Computed values

BiSbTe (P3m1, no. 156); r2SCAN+rVV10; plasmonic quality −ε1/ε2 at 250 nm 1.03